Calculated properties

Q: What does r²SCAN+rVV10 give for Sr2SnI6 (C2/m)?
A: The electron effective mass along b is 0.27 m0, the electron effective mass at 3° from the normal to the ab plane is 2.3 m0 and the electron mass 3° off the a-axis is 16 m0.

Task: estimate the r²SCAN result for orthorhombic HfNi5P4 (#71).
Answer: Drude plasma frequency 3.86 eV, root-mean-square Fermi velocity 3.93 ×10⁵ m/s, interconnect figure of merit ρλ 13.9 ×10⁻¹⁶ Ω m², lowest Drude plasma frequency 2.75 eV, largest principal value of ωp 4.33 eV and ρλ product along the best axis 11.0 ×10⁻¹⁶ Ω m²

Q: What does r²SCAN give for tetragonal Co2RuAl3 (#123)?
A: The lightness (L*) is 75, the CIELAB a* (+ red, − green) is 1, the b* is 8 and the C* value in CIELAB color space is 9.

Task: estimate the r²SCAN+rVV10 result for Na2TaCl6 (P21/c).
Answer: Na-site Vzz 0.47 ×10²¹ V/m², EFG asymmetry parameter η at the Na site 0.38, magnitude of the Na quadrupole coupling constant 1.19 MHz, frequency of the uppermost Na NQR line 0.610 MHz, Ta-site Vzz 22.9 ×10²¹ V/m² and EFG asymmetry parameter η at the Ta site 0.35

Task: estimate the HSE result for Lu3Mg2CrS8 (R-3m).
Answer: theoretical electronic band gap 2.43 eV

Q: What does r²SCAN+rVV10 give for monoclinic BaAsN (#12)?
A: The N 2p electron count per atom (filled states) is 3.1 and the N 2p-band center vs. EF (occupied states) is -8.28 eV.

Q: What does r²SCAN give for monoclinic La2Fe3Sn5 (#12)?
A: The La-5d N(EF) per eV per La atom is 0.40, the La-4f N(EF) per eV per La atom is 0.081, the Fe-3d N(EF) per eV per Fe atom is 0.67, the Sn-5s N(EF) per eV per Sn atom is 0.029 and the Sn-5p N(EF) per eV per Sn atom is 0.17.

Task: estimate the r²SCAN+rVV10 result for monoclinic Ba2PdPH (#11).
Answer: P-site Vzz -3.75 ×10²¹ V/m², EFG asymmetry parameter η at the P site 0.18, H-site Vzz 0.68 ×10²¹ V/m², EFG asymmetry parameter η at the H site 0.10, magnitude of the H quadrupole coupling constant 0.047 MHz and frequency of the uppermost H NQR line 0.036 MHz

Q: What does r²SCAN+rVV10 give for KCaPSe4 (P21/m)?
A: The K 3p electron count per atom (filled states) is 6.0, the band center ε_3p − E_VBM of occupied K states is -13.45 eV, the P 3p electron count per atom (filled states) is 3.0, the Se 4p electron count per atom (filled states) is 4.8 and the band center ε_4p − E_VBM of occupied Se states is -1.93 eV.

Q: What does r²SCAN give for triclinic ordered Ga0.7Al0.3 (#2)?
A: The product of resistivity and electron mean free path along the least favourable axis is 10.7 ×10⁻¹⁶ Ω m².

Q: What does r²SCAN+rVV10 give for triclinic C17H16ClN3O2 (#2)?
A: The NN H–O separation is 0.97 Å, the NN H–N separation is 1.03 Å, the NN C–H separation is 1.08 Å, the NN C–N separation is 1.29 Å, the NN C–O separation is 1.35 Å and the shortest C–C distance is 1.37 Å.

Q: What does r²SCAN shifted to the HSE06 gap give for rhombohedral Sr3HoRhO6 (#167) (remark: 4f levels left out)?
A: The direct optical absorption onset E_onset at 1 μm⁻¹ is 4.18 eV, the theoretical onset–gap separation (E_onset − E_gap) is 0.10 eV, the direct optical absorption onset E_onset at 10 μm⁻¹ is 4.40 eV, the α_dir(589 nm) is 0.00 per μm and the maximum theoretical PV efficiency for a 0.5-micrometer-thick absorber (direct absorption only) is 0.0 %.